We ran rev-vdW-DF2 on CH3C(O)NCH(ads) → CH3C(O)NC(ads) + H(ads) on the Ru(10-15) surface (remark: this method missed its lab check) and found that its barrier height from the adsorbed reactant to the transition state is 0.42 eV.

When the reaction Hf(CH3)2* → Hf(CH2)(CH3)* + H* on Hf/N-terminated HfN(100) is calculated with rev-vdW-DF2 (remark: this method missed its lab check; the program warned about an electronic state; the barrier may be too low, as DFT didn't follow the whole path), the barrier height from the adsorbed reactant to the transition state is 0.72 eV.

We ran optB88-vdW//rev-vdW-DF2 on decomposition of adsorbed CH3CO to adsorbed CH3 and adsorbed CO on the Rh(111) surface (remark: the same calculation in rev-vdW-DF2 missed its lab check) and found that its barrier height from the adsorbed reactant to the transition state is 1.17 eV.

When the reaction CCHCHCH(O)CC* → CCHCHCHO* + C2* on Mo(321) is calculated with RPBE//rev-vdW-DF2 (remark: the barrier may be too low, as DFT didn't follow the whole path), the barrier height from the adsorbed reactant to the transition state is 0.43 eV.

We ran rev-vdW-DF2 on CH3CH(CH3)NC(ads) → CH3CH(CH2)NC(ads) + H(ads) on the Ni(111) surface (remark: this method missed its lab check) and found that its barrier height from the adsorbed reactant to the transition state is 0.93 eV.

We ran optB88-vdW//rev-vdW-DF2 on cyclo[CH2CH2CH2CHCH]* → cyclo[CH2CH2CHCHCH]* + H* on Co(0001) (remark: the same calculation in rev-vdW-DF2 missed its lab check) and found that its barrier height from the adsorbed reactant to the transition state is 0.47 eV and its transition-state level on the energy profile, with the gas-phase reactant as zero is -0.59 eV.

When the bond scission of adsorbed SiH3SiHSiH3 that gives SiH3SiH* and SiH3* on the Si-terminated (111) surface of CoSi2 is calculated with RPBE//rev-vdW-DF2 (remark: a bond is so stretched that an adsorbate may be little more than its pieces; the saddle has no imaginary mode on a rigid slab), the barrier height from the adsorbed reactant to the transition state is 0.20 eV.

We ran r²SCAN+rVV10//rev-vdW-DF2 on dissociation of adsorbed MoOBr4 into MoBr4* and O* on Si-terminated Mo3Si(110) (remark: the same calculation in rev-vdW-DF2 missed its lab check) and found that its barrier height from the adsorbed reactant to the transition state is 0.47 eV and its transition-state level on the energy profile, with the gas-phase reactant as zero is -3.53 eV.

When the surface reaction SiH2F_ads → SiH2_ads + F_ads on tetragonal MoSi2(110) terminated by both Mo and Si atoms is calculated with RPBE//rev-vdW-DF2, the barrier height from the adsorbed reactant to the transition state is 0.89 eV.

We ran optB88-vdW//rev-vdW-DF2 on the reaction Co(CH3CH(CH2)NC(CH3)NCH(CH3)CH3)(iPr-amd)* → Co(iPr-amd)* + CH3CH(CH2)NC(CH3)NCH(CH3)CH3* on Al/Co-terminated CoAl(110) (iPr-amd: N,N'-diisopropylacetamidinate) (remark: the same calculation in rev-vdW-DF2 missed its lab check; the program warned about an electronic state) and found that its barrier height from the adsorbed reactant to the transition state is 1.02 eV.

When the reaction ring-C6* → chain-C6* on Ni/Si-terminated NiSi(111) (chain-C6: a chain of bare carbon atoms, ring-C6: a ring of bare carbon atoms) is calculated with r²SCAN+rVV10//rev-vdW-DF2 (remark: the same calculation in rev-vdW-DF2 missed its lab check; the surface itself rearranges), the barrier height from the adsorbed reactant to the transition state is 2.14 eV.

When the reaction Ru(dmbd)* → Ru(CH3C(CH2)C(CH2)CH2)* + H* on Al-terminated RuAl(100) (dmbd: 2,3-dimethylbutadiene) is calculated with RPBE//rev-vdW-DF2 (remark: the barrier may be too low, as DFT didn't follow the whole path), the barrier height from the adsorbed reactant to the transition state is 0.97 eV.

We ran optB88-vdW//rev-vdW-DF2 on the reaction TaBr4* → TaBr3* + Br* on Al-terminated Al3Ta(110) (remark: the same calculation in rev-vdW-DF2 missed its lab check) and found that its barrier height from the adsorbed reactant to the transition state is 0.34 eV.

We ran rev-vdW-DF2 on Cu–H bond cleavage in adsorbed CuH, leaving Cu* and H*, on θ-CuAl2(001) with Al termination (remark: this method missed its lab check; the surface itself rearranges) and found that its barrier height from the adsorbed reactant to the transition state is 0.37 eV.

We ran RPBE//rev-vdW-DF2 on the reaction Ti(NH2)I* → TiI* + NH2* on N/Ti-terminated TiN(100) and found that its barrier height from the adsorbed reactant to the transition state is 1.90 eV.

When the reaction SiHF2* → SiHF* + F* on Ir(111) is calculated with r²SCAN+rVV10//rev-vdW-DF2 (remark: the same calculation in rev-vdW-DF2 missed its lab check), the barrier height from the adsorbed reactant to the transition state is 1.25 eV.

We ran RPBE//rev-vdW-DF2 on dissociation of adsorbed SiCl3F into SiCl3* and F* on Si-terminated Mo5Si3(110) (remark: the reactant is unbound in this method, so this means little) and found that its barrier height from the adsorbed reactant to the transition state is 1.09 eV.

When the reaction CO* → C* + O* on Si-terminated C54-TiSi2(111) precovered with 13.2 Si per nm² (surface cell area 1.36 nm²) is calculated with optB88-vdW//rev-vdW-DF2 (remark: the same calculation in rev-vdW-DF2 missed its lab check on clean surfaces' barriers; the surface itself rearranges; the search may have missed a lower arrangement of the layer), the barrier height from the adsorbed reactant to the transition state is 0.37 eV, the Ea,rev (from separately adsorbed products) is 1.78 eV and the transition-state level on the energy profile, with the gas-phase reactant as zero is -0.53 eV.

When dissociation of adsorbed SiH2Cl2 into SiHCl2* and H* on Si-terminated NiSi2(111) is calculated with RPBE//rev-vdW-DF2 (remark: the reactant is unbound in this method, so this means little), the barrier height from the adsorbed reactant to the transition state is 0.59 eV.

We ran RPBE//rev-vdW-DF2 on the elementary step CH3OH* + * → CH3* + OH* on tetragonal WSi2(112) with Si termination (remark: a structure isn't fully relaxed) and found that its barrier height from the adsorbed reactant to the transition state is 0.79 eV and its transition-state level on the energy profile, with the gas-phase reactant as zero is 0.58 eV.

When breakdown of IrH(PF3)3 already adsorbed on Al/Ir-terminated IrAl(110) into IrH(PF3)2* and PF3* is calculated with optB88-vdW//rev-vdW-DF2 (remark: the same calculation in rev-vdW-DF2 missed its lab check; the barrier may be too low, as DFT didn't follow the whole path), the barrier height from the adsorbed reactant to the transition state is 0.72 eV.

When the reaction cyclo[CCHCHCHCH]* → cyclo[CCCHCHCH]* + H* on Al-terminated γ-TiAl(110) is calculated with RPBE//rev-vdW-DF2, the barrier height from the adsorbed reactant to the transition state is 0.13 eV.

We ran rev-vdW-DF2 on the reaction CH3CH(CH3)NC(CH3)NC(CH2)CH3* → CH3CH(CH3)NC(CH3)NC(CH2)CH2* + H* on Cu(111) (remark: this method missed its lab check) and found that its barrier height from the adsorbed reactant to the transition state is 1.06 eV.

When the reaction Al(CH3CH(CH3)O)Cl* → AlCl* + CH3CH(CH3)O* on Al-terminated Al3Ti(110) is calculated with r²SCAN+rVV10//rev-vdW-DF2 (remark: the same calculation in rev-vdW-DF2 missed its lab check; the saddle has no imaginary mode on a rigid slab), the barrier height from the adsorbed reactant to the transition state is 0.74 eV.

We ran optB88-vdW//rev-vdW-DF2 on the elementary step Mo(NH2)Br2* → Mo(NH)Br2* + H* on β-Mo2N(001) (Mo/N termination) (remark: the same calculation in rev-vdW-DF2 missed its lab check) and found that its barrier height from the adsorbed reactant to the transition state is 1.51 eV.

We ran rev-vdW-DF2 on dissociation of adsorbed CH3CHCH into CH3CCH* and H* on Si-terminated NbSi2(10-12) (remark: this method missed its lab check) and found that its barrier height from the adsorbed reactant to the transition state is 0.69 eV.

We ran rev-vdW-DF2 on CCCCC* → CCCC* + C* on Ru/Si-terminated RuSi(110) (CsCl structure) (remark: this method missed its lab check) and found that its barrier height from the adsorbed reactant to the transition state is 1.74 eV.

We ran optB88-vdW//rev-vdW-DF2 on the surface reaction Al(C2H5)(acac)(ads) → Al(C2H5)(ads) + acac(ads) on Al/Rh-terminated RhAl(110) (acac: acetylacetonate) (remark: the same calculation in rev-vdW-DF2 missed its lab check; the surface itself rearranges; DFT didn't follow the whole path) and found that its barrier height from the adsorbed reactant to the transition state is 1.10 eV.

We ran RPBE//rev-vdW-DF2 on the fragmentation of surface-bound PH into adsorbed H and P atoms on the Ni-terminated (100) facet of δ-Ni2Si (Miller indices for b < a < c) and found that its barrier height from the adsorbed reactant to the transition state is 0.04 eV.

We ran RPBE//rev-vdW-DF2 on the reaction Sc(CH3NC(CH3)NCH2)* → Sc* + CH3NC(CH3)NCH2* on Al/Sc-terminated Al3Sc(111) precovered with 12.1 N per nm² (surface cell area 1.16 nm²) (remark: the surface itself rearranges; the layer rearranges into a lower form than its reference; the layer has a lower arrangement that the search missed; counts from the reactant's rearranged layer; the top may be too high, as its layer is in a higher form than the reactant's; may include a further rebuilding of the surface; only an estimate, as no saddle converged) and found that its barrier height from the adsorbed reactant to the transition state is 1.81 eV.

We ran r²SCAN+rVV10//rev-vdW-DF2 on the reaction CH2C(C)CH2* → CH2CC* + CH2* on N-terminated ε-TaN(10-11) (remark: the same calculation in rev-vdW-DF2 missed its lab check) and found that its barrier height from the adsorbed reactant to the transition state is 1.53 eV.

When the reaction Ta(CH3)Cl2* → Ta(CH3)Cl* + Cl* on Si-terminated TaSi2(10-12) is calculated with RPBE//rev-vdW-DF2 (remark: the surface itself rearranges), the barrier height from the adsorbed reactant to the transition state is 0.41 eV.